Computed values

Formula	Space group	Case	Theory	Result
monoclinic ordered Ba0.5Sr0.5AgAuSnSe4	P2	-	DFT-HSE06	calculated density 6.096 g/cm3; average nearest-neighbor distance ⟨dNN⟩ 2.596 Å; lattice constant a 7.013 Å; b 8.251 Å; c-axis length 8.038 Å; conventional-cell β 93.69 degrees
tetragonal Pt2Sc2Mg	P4/mbm	neutral Pt_i, 30-atom simulation cell	optPBE-vdW	DOS within ~0.4 eV of EF 0.658 states/eV per atom
tetragonal SnSr2Sb2	P4/mbm	(1 0 0) face, thickness t = 4.1 Å	DFT-HSE06	DOS within ~0.2 eV of EF 1.065 states/eV per atom
monoclinic SrH2PbO2Br2	Cm	-	DFT-PBEsol	me* 0.53 m₀